Calculated properties

* Cd2Zn2Hg2S3Se3 [P1, No. 1], P1 chemical order, 75% hetero-pairs: HSE12s calculated band-gap energy 1.50 eV